{"compound": "the reaction AlI* → Al* + I* on Mo(111)", "method": "harmonic transition-state theory on r²SCAN+rVV10//rev-vdW-DF2", "remark": "the same calculation in rev-vdW-DF2 missed its lab check on barriers; the saddle is mainly another motion than the bond's breaking", "log10 kf(200 °C) in s⁻¹": 11.8, "log10 kf(300 °C) in s⁻¹": 11.9, "log10 kf(400 °C) in s⁻¹": 12.0, "log10(k_rev/s⁻¹) at 300 °C, per site at unit coverages": 4.7, "log10 of the reactive uptake coefficient per gas-surface collision at T = 300 °C": 0.0}
{"compound": "the reaction OSiO* → SiO* + O* on Al/Rh-terminated RhAl(110)", "method": "harmonic transition-state theory on RPBE//rev-vdW-DF2", "log10 kf(200 °C) in s⁻¹": -0.6, "log10 kf(300 °C) in s⁻¹": 1.7, "log10 kf(400 °C) in s⁻¹": 3.4, "log10(k_rev/s⁻¹) at 300 °C, per site at unit coverages": 7.3}
{"compound": "reaction Ir(CH2CHCHCH2)(Cp)* + O* → Ir(Cp)* + CH2CHCHCH2O* on Ir(211)", "method": "harmonic transition-state theory on RPBE//rev-vdW-DF2", "remark": "the barrier may be far too high, as the path may not begin at the reactant's lowest pose; only an estimate, as no saddle converged", "base-10 logarithm of the per-site forward rate constant in s⁻¹ at 200 °C and unit coverages": -5.8, "base-10 logarithm of the per-site forward rate constant in s⁻¹ at 300 °C and unit coverages": -2.2, "base-10 logarithm of the per-site forward rate constant in s⁻¹ at 400 °C and unit coverages": 0.3, "log10(k_rev/s⁻¹) at 300 °C, per site at unit coverages": -14.7}
{"compound": "elementary step CCH2CH2CO* + * → CCHCH2CO* + H* on Ru(0001)", "method": "harmonic transition-state theory on RPBE//rev-vdW-DF2", "log10 kf(200 °C) in s⁻¹": 6.5, "log10 kf(300 °C) in s⁻¹": 7.6, "log10 kf(400 °C) in s⁻¹": 8.4, "log10(k_rev/s⁻¹) at 300 °C, per site at unit coverages": 8.2}
{"compound": "reaction of adsorbed MoCl4 with adsorbed Si to form adsorbed MoCl3 and adsorbed SiCl on the Si-terminated (112) surface of MoSi2 in the tetragonal structure", "method": "harmonic transition-state theory on rev-vdW-DF2", "remark": "this method missed its lab check on barriers; the surface itself rearranges", "base-10 logarithm of the per-site forward rate constant in s⁻¹ at 200 °C and unit coverages": 4.6, "base-10 logarithm of the per-site forward rate constant in s⁻¹ at 300 °C and unit coverages": 5.9, "base-10 logarithm of the per-site forward rate constant in s⁻¹ at 400 °C and unit coverages": 6.8, "log10(k_rev/s⁻¹) at 300 °C, per site at unit coverages": -7.2}
{"compound": "bond-breaking step that turns adsorbed PH2 into adsorbed PH plus hydrogen adatom on Al/Co-terminated CoAl(110)", "method": "harmonic transition-state theory on optB88-vdW//rev-vdW-DF2", "remark": "the same calculation in rev-vdW-DF2 missed its lab check on barriers", "log10 kf(200 °C) in s⁻¹": 10.9, "log10 kf(300 °C) in s⁻¹": 11.3, "log10 kf(400 °C) in s⁻¹": 11.6, "log10(k_rev/s⁻¹) at 300 °C, per site at unit coverages": 8.0}
{"compound": "reaction NiCp(NO)* → Ni(Cp)* + NO* on Ni/Si-terminated NiSi(111)", "method": "harmonic transition-state theory on rev-vdW-DF2", "remark": "this method missed its lab check on barriers", "log10 kf(200 °C) in s⁻¹": 10.0, "log10 kf(300 °C) in s⁻¹": 10.4, "log10 kf(400 °C) in s⁻¹": 10.8, "log10(k_rev/s⁻¹) at 300 °C, per site at unit coverages": 2.3, "log10 of the reactive uptake coefficient per gas-surface collision at T = 300 °C": 0.0}
{"compound": "reaction H2O* + I* → HI* + OH* on the Rh(111) surface", "method": "harmonic transition-state theory on optB88-vdW//rev-vdW-DF2", "remark": "the same calculation in rev-vdW-DF2 missed its lab check on barriers", "base-10 logarithm of the per-site forward rate constant in s⁻¹ at 200 °C and unit coverages": -7.7, "base-10 logarithm of the per-site forward rate constant in s⁻¹ at 300 °C and unit coverages": -4.3, "base-10 logarithm of the per-site forward rate constant in s⁻¹ at 400 °C and unit coverages": -2.0, "log10(k_rev/s⁻¹) at 300 °C, per site at unit coverages": 11.6}